{"compound": "Si3C5", "system": "sheet, +0.8% biaxial strain in its plane", "method": "DFT-r2SCAN", "remark": "doubtful", "ionization potential (IP) [eV]": 5.0}
{"compound": "cesium magnesium fluoride (CsMgF3)", "space_group": "Pm-3m", "method": "DFT-r2SCAN", "calculated band gap [eV]": 8.0}
{"compound": "Pd1 S1 Se1", "space_group": "P2_1/c", "system": "uniaxially strained by +1% along [001]", "method": "rev-vdW-DF2", "remark": "doubtful", "total energy per atom referenced to zero strain [meV atom⁻¹]": -0.786}
{"compound": "Ag1 Bi1 O2", "space_group": "R-3m", "method": "DFT-r2SCAN", "remark": "without LO-TO splitting", "highest phonon wavenumber at q = 0 (without LO–TO splitting) [cm^-1]": 554}
{"compound": "Ru2CoNiSi8", "space_group": "R3m", "system": "at 12 GPa", "method": "DFT-r2SCAN", "electronic density of states near the Fermi level (within about 0.4 eV) [states/eV per atom]": 0.300}
{"compound": "BaSrZr2S6", "space_group": "P-6m2", "method": "DFT (LDA)", "remark": "doubtful: it includes the strain energy of another functional's geometry", "formation energy [eV atom⁻¹]": -1.8}
{"compound": "In1 N3 Sc2", "space_group": "Immm", "system": "using the BiSc2N3 cell parameters", "method": "DFT (LDA)", "calculated band gap [eV]": 0.8}
{"compound": "corundum-type In2O3", "space_group": "R-3c", "system": "+1% biaxial strain in the (0001) plane", "method": "DFT-PBE", "wavenumber of the lowest-lying optical phonon at the Brillouin zone centre (negative if imaginary) [cm^-1]": 116.1}
{"compound": "Co1 Ir1 Ru2", "space_group": "P3m1", "system": "-1% (0001) biaxial strain", "method": "DFT-PBE", "unit-cell parameter a [Å]": 2.677, "lattice constant c [Å]": 25.50, "calculated density [g/cm^3]": 14.26, "mean NN distance [Å]": 2.597, "shortest Ru–neighbor distance in the first coordination shell [Å]": 2.561, "longest center-to-vertex distance in the Ru coordination polyhedron [Å]": 2.714}
{"compound": "Cd8SSe7", "space_group": "Pm", "system": "+4.5% shear strain between [100] and [001]", "method": "DFT-PBE", "hole effective mass mh* harmonically averaged over directions [mₑ]": 0.227}
{"compound": "C3 Nb1 Ta2", "space_group": "P-3m1", "method": "MACE-MPA-0 (machine-learned potential)", "K0 [GPa]": 367}
{"compound": "Li1 Mn3 Na1 O6", "space_group": "C2", "system": "uniaxially strained by +2% along [100]", "method": "DFT-PBEsol", "magnetic moment per atom [μB/atom]": 0.5}